{"compound": "tetragonal barium gold indium oxide (Ba2AuInO4)", "space_group": "P4/mmm", "system": "In-site Tl, 1 of 4 replaced", "method": "HSE06", "calculated max. energy gap near E_F [eV]": 2.256, "calculated energy gap between occupied and unoccupied states [eV]": 2.256}
{"compound": "monoclinic Bi2InSe4I", "space_group": "C2/m", "method": "rev-vdW-DF2", "remark": "doubtful: it relaxed to a cell whose proportions differ from the given one's by over 8%", "calculated max. energy gap near E_F [eV]": 0.670, "calculated energy gap between occupied and unoccupied states [eV]": 0.670}